aqueous cleavage of the Si-Si bond of SiH(OSiH3)2-SiH3 (a cluster model of silicon's native oxide) by HF with H3O⁺, explicit solvation by 3 extra waters, 1 molar etchant in preassociated form, associative channel by LC-ωPBE-D3(BJ)/SMD//B3LYP-D4 (remark: this method missed its lab check; the change with temperature is unreliable) => log₁₀(k_TST/s⁻¹) per bond (80 °C, [preassociated etchant] = 1 M) -8.5
otherwise adsorbate-free InN(101̄0) surface, reaction AlCl3(g) + NH2* → NH(AlCl2)* + HCl(g) (exchange with a surface group; the two bonds swap partners) at a surface In atom, H bonded to a neighbouring N, A = 1.61 nm² per cell by rev-vdW-DF2//r2SCAN+rVV10 (remark: not checked against measurements; the surface rearranged as it relaxed) => E_ads of the unreacted molecule (negative = bound) -3.34 eV
amorphous InGaZnO_x (In/Ga/Zn molar ratio 1/1/2), Zn atom (bonded to 4 O; to 5 O without the defect; 2.25 Å from the defect) at an O vacancy (charge +2; the missing O was bonded to 4 Zn; nearest metals Zn at 2.2 Å, Zn at 2.5 Å, Zn at 2.6 Å, Ga at 3.3 Å and Ga at 3.6 Å) by r²SCAN (remark: such values missed their lab check; a learned potential made the glass; the sign means little, as η is near 1) => electric quadrupole interaction constant C_Q(⁶⁷Zn) 26.7 MHz, asymmetry parameter of the nuclear quadrupole interaction 0.96
formation of Sn(N(CH₃)₂)(CH₃)₃ and SiH₃CH₃ from Sn(CH₃)₄ and SiH₃N(CH₃)₂ by gas-phase ligand exchange by transition-state theory with Eckart tunneling on r2SCAN-D4//ωB97X-D3(BJ) (remark: not checked against measurements) => base-10 logarithm of the limiting high-pressure rate constant k_∞ in cm³ molecule⁻¹ s⁻¹ at 100 °C -38.8, base-10 logarithm of the limiting high-pressure rate constant k_∞ in cm³ molecule⁻¹ s⁻¹ at 200 °C -34.0, base-10 logarithm of the limiting high-pressure rate constant k_∞ in cm³ molecule⁻¹ s⁻¹ at 300 °C -30.9, base-10 logarithm of the limiting high-pressure rate constant k_∞ in cm³ molecule⁻¹ s⁻¹ at 400 °C -28.6
H₃PO₄-facilitated water attack on cluster-modeled SiO₂ (SiF₃-OSiH₃) with Si-O bond rupture in an aqueous medium, 3 extra explicit H2O, [etchant] = 1 M, associative pathway by PBE0-D3(BJ)/SMD//B3LYP-D4 (remark: this method missed its lab check) => product-complex free energy at 25 °C, referenced to the free reactants 22.1 kJ/mol
Mo-substituted In₂O₃ (Ia-3, 3.12% of In atoms replaced, dopant density 9.5×10²⁰ cm⁻³), neutral impurity under periodic boundary conditions, site surrounded by 6 O, site-symmetry group -3, cell held at the undoped r2SCAN lattice, without spin-orbit coupling by LAK on r2SCAN geometries (remark: not checked against measurements; another form is close in energy, and other methods may prefer it; dopant states pin the Fermi level, so the carrier count is an estimate) => atom-projected weight of Mo at the conduction band edge E_C 8.9 %, conduction band edge spin splitting (minority minus majority) 0.069 eV
the reaction IrO(MeCp)* → Ir(MeCp)* + O* on Ir(100) by optB88-vdW//rev-vdW-DF2 (remark: this method puts whole depositions too far uphill; an adsorbate's ring lies on the surface, and has nearly left its metal) => reaction energy relative to isolated adsorbed species, without coadsorbate interactions -0.44 eV
AlH(CH₃)_ad on the RhAl(110) facet terminated by both Al and Rh and already bearing PF₃ at a surface density of 3.0 nm⁻², lateral cell area: 1.01 nm² by rev-vdW-DF2 (remark: a bond is so stretched that an adsorbate may be little more than its pieces) => q_Bader(ads) 0.97 e, Δφ on adsorption -0.32 eV, largest harmonic frequency of the adsorbed species 3026 1/cm
*Al(CH₃)₂Cl → *Al(CH₃)Cl + *CH₃ on the Al-terminated (100) facet of NiAl by harmonic transition-state theory on r2SCAN+rVV10//rev-vdW-DF2 (remark: the same calculation in rev-vdW-DF2 missed its lab check on barriers; it probably has a faster way to split) => decadic logarithm of the forward rate coefficient in s⁻¹ at 200 °C 12.2, decadic logarithm of the forward rate coefficient in s⁻¹ at 300 °C 12.2, decadic logarithm of the forward rate coefficient in s⁻¹ at 400 °C 12.2, common logarithm of the rate constant of the back reaction in s⁻¹ per site, at 300 °C and unit coverages 7.9, log10 of the reactive sticking coefficient at 300 °C 0.0
C diffusion in bulk Ru by RPBE (remark: the same calculation in r2SCAN missed its lab check) => activation energy for diffusion (including any defect formation energy) 1.39 eV
aqueous conversion of [Hg(C3H4N2)2(H2O)3]²⁺ (square pyramidal, singlet, ligand bound by 2 ring N, protonated at ring N ×2) to [Hg(C3H4N2)2(H2O)2]²⁺ (seesaw, singlet, ligand bound by 2 ring N, protonated at ring N ×2), balanced by liquid water; ligand, in any protonation state: imidazole by ωB97M-V/SMD//B3LYP-D4 with 12 explicit outer waters and a learned potential's vibrations (remark: not checked against measurements; unsure by about 10 kJ/mol) => standard Gibbs free energy change at 25 °C 12.0 kJ/mol
β-Ga2O3 [C2/m], Na on Ga's site, on the Ga site with 6 O neighbours at a mean 2.00 Å, net spin 1 μB at charge +1 and 0 μB at charge 0 by HSE => ε(0/+1) − E_v 0.91 eV, E_c − ε(0/+1) 3.30 eV
beta-trisilicon tetranitride [P6₃/m], pair made of P at the Si position and Ti at the Si position (P_{Si}–Ti_{Si}), charge 0, spin 1/2, about C1 symmetry, nucleus: Ti with 4 N at 1.91 to 1.98 Å, part of the defect and with the most spin by HSE (remark: not checked against measurements) => C_Q(⁴⁷Ti) 34.6 MHz, nuclear quadrupole coupling asymmetry η 0.55
CO₂ on Ge(100)-(2×1) with each dimer atom capped by a single H, non-dissociative adsorption, θ = 0.78 nm⁻² by r2SCAN+rVV10 => total Bader charge summed over the adsorbate atoms, net of nuclear charge -0.04 e, adsorption-induced change in vacuum level, ΔE_vac 0.04 eV
bare AlN(10-10), Cl atom (in Cl3Si; bonded to Si, and to Al of the surface; Cl-Si 2.24 Å, Cl-surface Al 2.34 Å) of the adsorbed product of the step Si2Cl6 → SiCl3* + SiCl3* (SiCl3 = trichlorosilyl), coverage 1.08 per nm² by PBEsol ΔSCF on r2SCAN+rVV10 geometries (remark: its lab check passed, but had no case like this; the product may have lower forms) => Cl 2p3/2 binding energy (referenced to the vacuum level of the adsorbate-free surface, calibrated to one measured line) 204.76 eV
ordered Mg₀.₇₅Cd₀.₂₅Te [P4̄3m], K at the Cd position (K_{Cd}), atomically ordered alloy by DD-RSH-CAM (remark: spin-orbit coupling matters here, and is left out; not converged with the cell's size; a lower state may be missing; a charge may not be stable; this method missed its lab check) => ε(0/+1) − E_v 0.32 eV, E_c − ε(0/+1) 3.04 eV
initially bare Si(111), with adatoms and rest atoms (2×2), then modified (added H: 2.6 per nm²), recoil ejection of SiH from the surface, kick along the outward normal to the group SiH as a whole, which has 3 Si-Si bonds to the surface and whose Si lies 2.86 Å below the highest atom, 1.54 nm² cell at 0 K, one trajectory after a recoil of 8.937 eV by r2SCAN molecular dynamics => Δr_max of the slab atoms as the ejected SiH comes clear 0.48 Å
α-cristobalite SiO₂(101) with 4.9 Q³ silanols/nm², Sb atom (in C2H6O2Sb; bonded to 2 O, and to O of the surface) of the adsorbed product of the step O-Sb(OEt)2* + H2O → O-Sb(OH)(OEt)* + EtOH (earlier: Sb(OEt)3 binds at O-H and loses OEt as EtOH), 0.61 nm⁻² coverage by r2SCAN ΔSCF on r2SCAN+rVV10 geometries (remark: its lab check passed, but had no case like this; its calibration, in a metal, may not carry over; the product may have lower forms; less sure, as electrons probably drifted into a level that the hole pulls down) => Sb 3d5/2 binding energy (referenced to the vacuum level of the adsorbate-free surface, calibrated to one measured line) 536.81 eV
Hf–O bond cleavage in Hf(OH)₃-OHf(OH)₃ (a cluster model of HfO₂) by F⁻ in aqueous solution, with 2 extra explicit water molecules and 1 M etchant, route where the new group first attaches to the metal by r2SCAN-D4/SMD//B3LYP-D4 (remark: this method missed its lab check; the change with temperature is unreliable; the metal has fewer neighbors than in many solids, so may react far more easily than its film; the metal may hold too few waters; ωB97M-V's barriers on metals are below measured ones; forms with a further bridge, which can be much lower, were left out) => common logarithm of the transition-state theory (TST) rate per bond per second in 1 molar etchant at 80 °C 5.5
amorphous In-Ga oxide (In:Ga = 1:2), O atom (bonded to 1 In and 2 Ga; 2.57 Å from the defect) at interstitial H (charge -1; as a hydroxyl; nearest metals Ga at 2.5 Å, In at 2.7 Å, Ga at 3.1 Å, In at 3.2 Å and Ga at 3.2 Å) by r²SCAN (remark: not checked against measurements; a learned potential made the glass; the structure isn't a minimum in HSE06; metals trap two of the electrons, and in HSE06 such forms are almost never as stable as charge +1; includes a lasting rearrangement of the glass; without the cell's charged background, about 0.2 eV higher per unit of positive charge; with the core hole its sign may differ) => initial-state ΔBE(O 1s) vs. the O mean in the defect-free film -0.43 eV, O 1s binding energy shift in the initial-state approximation, relative to the same atom without the defect -0.28 eV
C-type scandium(III) oxide, Mg at the Sc position (Mg_{Sc}), Wyckoff 24d, CN = 6 (O), d_avg = 2.12 Å by r²SCAN (remark: this charge state isn't settled) => nearest-neighbour distance d_NN of Mg (neighbour: O), charge +3 2.01 Å, distance of the Mg atom from the lattice site, charge +3 0.19 Å
amorphous InGaZnO_x (In/Ga/Zn molar ratio 5/1/3), In atom (bonded to 6 O; 2.75 Å from the defect) at interstitial H (charge +1; as a hydroxyl; nearest metals In at 2.6 Å, In at 2.6 Å, In at 2.7 Å, In at 2.7 Å and In at 2.8 Å) by LAK on r2SCAN geometries (remark: such values missed their lab check, which had only other elements; a learned potential made the glass) => indium-115 quadrupolar coupling C_Q -117 MHz
aqueous acid attack by H₃O⁺ on cluster-modeled SiO₂ (Si(OH)F₂-OSiH₃) with hydrolytic Si-O bond rupture, 4 extra explicit H2O, [etchant] = 1 M, associative pathway by LC-ωPBE-D3(BJ)/SMD//B3LYP-D4 (remark: this method missed its lab check; probably too high, as the hydronium must stay beside the bond) => Gibbs free energy of the reactant complex relative to the separated reactants at 25 °C 21.5 kJ/mol, first transition-state free energy referenced to the reactants at infinite separation (silicon–oxygen bond formation, 25 °C) 53.4 kJ/mol, Gibbs energy change from the separated reactants to the first intermediate (adduct) at 25 °C 37.7 kJ/mol, G_rel of intermediate 2 (adduct, 25 °C, reference: reactants at infinite separation) 50.1 kJ/mol, free energy of adduct intermediate IM3 with respect to the isolated reactants at 25 °C 52.4 kJ/mol, free energy of the Si–O bond-breaking transition state TS4 relative to the isolated reactants at 25 °C 63.9 kJ/mol
antipolar orthorhombic (Pbca) ZrO2 with Sc on 12.5% of the cation sites and compensating vacancies on 3.12% of the O sites, clamped to the polar phase's (111) plane at -2% biaxial strain, in its own lowest orientation, one quasi-random Zr28Sc4O62 cell by GGA-PBEsol (remark: not checked against measurements) => shortest lattice parameter of the pseudocubic cell 4.987 Å, b_pc (a_pc ≤ b_pc ≤ c_pc) 5.062 Å, largest pseudocubic lattice parameter 5.183 Å